Simulation summary

formula & case & theory & remark & Ar projectile depth at deepest penetration (from the topmost host atom, positive downward) [angstrom] & distance of closest approach between the projectile and any Br atom [angstrom] & highest single-atom silicon recoil energy in the target [eV] & highest single-atom bromine recoil energy in the target [eV] \\
\hline
Br-Si(100)(2×1) with one Si-Br bond on each dimer atom & one impact of a neutral 35 eV Ar atom, normal incidence, aimed 0.1 Å from the highest atom (Br), path passing 0.10 Å from Br 2.1 Å above the top and 0.70 Å from Si at the top, slab at 0 K & r2SCAN molecular dynamics & one trajectory, not a mean & -3.36 & 1.46 & 11.31 & 22.33 \\